Calculated properties

Formula  Symmetry  Case  Theory  Ionization potential (IP) [eV]
InAl<sub>2</sub>P<sub>3</sub>  -  (010)-oriented film, slab thickness ca. 12 Å, Miller indices {110} in the underlying cubic lattice, Sb substitution at the outermost P positions  RPBE  4.5
In<sub>2</sub>GaPAs<sub>2</sub>(11-20) surface  P3m1  film thickness 6.3 Å  HSE06  5.5